Computed values

compound, symmetry, theory, formation energy [eV per atom], measured
Ca₂InO₆Sb, "C2/m, No. 12", DFT (LDA), -2.35, -
AgCNS, "C2/c, No. 15", DFT-PBEsol, 0.27, "formation enthalpy 21 kcal/mol, or 0.228 eV/atom (thiocyanate, 298 K)"